First-principles data

Calculations on Fe₂PtNi₂ (space group R-3m) with MACE-MPA-0 (machine-learned potential) yield a G_VRH of 67.10 GPa, a Young's modulus (Voigt–Reuss–Hill average) of 179.4 GPa, a C11 of 301.4 GPa, a C12 of 131.9 GPa, a C13 of 121.1 GPa and a C33 of 296.1 GPa.
With PBEsol, we obtain for TiTaO4 (space group Cmmm) an average DOS within approximately ±0.2 eV of the Fermi level of 0.536 states/eV per atom, a spin polarisation near the Fermi level of 38.63 % and a largest atomic spin magnetic moment of 0.310 Bohr magnetons.